{"formula": "Al₂SiO₅/GaN(0001) interface with a nearby oxygen vacancy", "case": "4.0 Angstrom into the amorphous Al₂SiO₅ layer from interface 1, the Ga-face (0001) GaN/Al₂SiO₅ interface, site bonded to 2 Al, 1 Si", "xc": "HSE06 hybrid DFT", "remark": "one site in one model; a nearby site is lower; a lower state of another sort isn't counted; includes a wider rearrangement of the stack; a lower structure may be missing; this method missed its lab check", "defect transition level (+2/0) above EV of GaN [eV]": 2.77, "trap depth below the GaN conduction band edge, +2/0 transition [eV]": 0.44, "Et − Ev (+2/0), a-Al₂SiO₅ [eV]": 3.62, "EC − Et (+2/0, a-Al₂SiO₅) [eV]": 2.10}
{"formula": "O interstitial near SiO₂ on both polar faces of GaN", "case": "5.1 Å into the GaN from interface 2, the N face, (000-1), of GaN against SiO2, bonded to 4 Ga at charge +2, bonded to 3 Ga at charge -2", "xc": "TASK", "remark": "one site in one model; a metastable level in HSE06; includes a wider rearrangement of the stack; the defect moves or rebonds away from this site; the same calculation in HSE06 missed its lab check", "defect transition level (+2/0) above EV of GaN [eV]": 1.17}
{"formula": "F_N near the Si₃N₄/GaN heterointerface on the polar faces", "case": "Ga-face GaN(0001)/Si₃N₄, interface no. 1, 6.1 Å on the GaN side", "xc": "TASK", "remark": "one site in one model; the same calculation in HSE06 missed its lab check", "defect transition level (+2/0) above EV of GaN [eV]": 2.32}
{"formula": "carbon on the nitrogen site near the Al₂O₃/GaN(0001) interface", "case": "N-face GaN(000-1)/Al₂O₃, interface no. 2, 6.1 Å on the GaN side", "xc": "HISS", "remark": "one site in one model; the same calculation in HSE06 missed its lab check", "defect transition level (+1/0) above EV of GaN [eV]": 0.39, "defect transition level (0/-1) above EV of GaN [eV]": 1.11}
{"formula": "a Ga vacancy near the interface of pseudomorphic Al0.5Ga0.5N on GaN(0001)", "case": "1.0 Å into the Al0.5Ga0.5N from interface 2, the N face, (000-1), of GaN against Al0.5Ga0.5N, at a site bonded to 4 N", "xc": "TASK", "remark": "one site in one model; the same calculation in HSE06 missed its lab check", "defect transition level (0/-1) above EV of GaN [eV]": 0.72, "defect transition level (-1/-2) above EV of GaN [eV]": 1.22, "defect transition level (-2/-3) above EV of GaN [eV]": 1.55}
{"formula": "V_N–H complex near the pseudomorphic Al₀.₂₅Ga₀.₇₅N/GaN(0001) interface", "case": "1.0 Å into the Al0.25Ga0.75N from interface 1, the Ga face, (0001), of GaN against Al0.25Ga0.75N", "xc": "r2SCAN meta-GGA", "remark": "one site in one model; the passivant doesn't stay bonded at the defect; the same calculation in HSE06 missed its lab check", "defect transition level (+2/0) above EV of GaN [eV]": 1.75}
{"formula": "Ga vacancy near the interface between HfO₂ and GaN(0001)", "case": "1.6 Å into GaN from interface 2, N-polarity (000-1) face of GaN touching HfO₂, 4 bonds to N", "xc": "r2SCAN meta-GGA", "remark": "one site in one model; a metastable level in HSE06; the defect moves or rebonds away from this site; includes a wider rearrangement of the stack; not converged with the cell's size; the same calculation in HSE06 missed its lab check", "defect transition level (+4/+3) above EV of GaN [eV]": 0.38}